We ran r2SCAN + SOC on electrons in monoclinic HZO (No. 14) and found that its 900 K Seebeck coefficient when doped to 1e+18 carriers per cubic centimeter is -824 μV/K, its 900 K Seebeck coefficient when doped to 1e+19 carriers per cubic centimeter is -626 μV/K, its 900 K Seebeck coefficient when doped to 1e+20 carriers per cubic centimeter is -429 μV/K and its 900 K Seebeck coefficient when doped to 1e+21 carriers per cubic centimeter is -240 μV/K. We ran DFT-r2SCAN on Ag3Cu3P2S8 (P1) and found that its high-frequency relative permittivity is 7.51, its ε_ionic is 2.05, its real part of the refractive index is 2.74, its refractive index anisotropy (Δn) is 0.080, its below-gap reflectance is 0.216 and its electronic polarizability is 50.2 Å³ per formula unit. When electrons in geversite (platinum diantimonide) is calculated with r2SCAN + SOC (remark: The undoped crystal's own electrons and holes change the coefficient by 10 μV/K or more up to 10¹⁹ per cm³ at 300 K, up to 10²⁰ at 600 K and up to 10²⁰ at 900 K, and the second set's often at heavier doping and lower temperature too. Those values, of which some even have their sign reversed, hang on the gap, and on giving electrons and holes the same relaxation time. HSE06 gives these bands a gap of 0.11 eV), the 900 K Seebeck coefficient when doped to 1e+18 carriers per cubic centimeter is 45 μV/K, the 900 K Seebeck coefficient when doped to 1e+19 carriers per cubic centimeter is 38 μV/K, the 900 K Seebeck coefficient when doped to 1e+20 carriers per cubic centimeter is -28 μV/K and the 900 K Seebeck coefficient when doped to 1e+21 carriers per cubic centimeter is -109 μV/K. We ran DFT-r2SCAN on BaCa6V4O17 (R-3m) (remark: has imaginary modes) and found that its most negative phonon frequency is -69 cm⁻¹, its highest phonon frequency ω_max is 947 cm⁻¹ and its highest longitudinal-optic mode frequency at the Brillouin zone centre is 947 cm⁻¹.